Calculated properties

| formula | space group | system | functional | remark | result |
|---|---|---|---|---|---|
| MgCdCaO₃ | C2/m | - | r2SCAN | doubtful | mh* (harmonic average over directions) 3.112 m₀ |
| PdNiSi2 | Pmc21 | (010) surface, 17.5 Å film | PBEsol | - | work function 4.38 eV |
| Cu₂InGaO₄ | P3̄m1 | neutral Inᵢ defect, supercell size: 32 atoms | WC | - | calculated HOMO-LUMO gap 0.000 eV |
| β-zirconium nitride chloride | - | - | LDA | - | electron effective mass m* 0.87 m₀ |